First-principles data

compound; space group; system; theory; remark; heat of formation [eV/atom]
BCr2; I4/mcm, #140; -; optB88-vdW; doubtful: it includes the strain energy of another functional's geometry; -0.3
MoSi2-type Ti2Zn; -; -; SCAN; doubtful: it includes the strain energy of another functional's geometry; -0.2
AsCsCu3KPRb; R3m, #160; superlattice with a 1 + 1 repeat; HSE06; -; -0.4
CaGePd2Si; I4mm, #107; -; optB88-vdW; doubtful: it includes the strain energy of another functional's geometry; -0.7
Ca2CdS2Se2Zn; Pmm2, #25; superlattice with a 1 + 1 repeat; PBEsol; -; -1.2
Al2BCZr6; Fm-3m, #225; superlattice with a 1 + 1 repeat; r2SCAN; -; -0.5
CuSiZr; Pnma, #62; -; r2SCAN; -; -0.7
LiNaO6Ta2; R3, #146; superlattice with a 2 + 2 repeat; WC; doubtful: it includes the strain energy of another functional's geometry; -2.8
GeMg2O6Ti; C2/m, #12; superlattice with a 1 + 1 repeat; HSE06; -; -2.6
Al3Co2Pt3Rh4; Cmmm, #65; superlattice with a 1 + 1 repeat; SevenNet-l3i5 (machine-learned potential); -; -0.5
Au2InSn; P-3m1, #164; superlattice with a 2 + 2 repeat; HSE06; -; -0.2
Cr2MoNi2W; Pmma, #51; superlattice with a 2 + 2 repeat; r2SCAN; -; 0.2
AsGa4P2Sb; I-4, #82; -; rSCAN; -; -0.4
Ge4PoSTe2; Fmm2, #42; -; PET-MAD-S 1.6 (machine-learned potential); -; 0.0
Nb2NiPt; Pmm2, #25; superlattice with a 1 + 1 repeat; vdW-DF-cx; doubtful: it includes the strain energy of another functional's geometry; -0.4
Au3Cu3Pt2; P2/m, #10; superlattice with a 1 + 1 repeat; OFR2; doubtful: it includes the strain energy of another functional's geometry; -0.1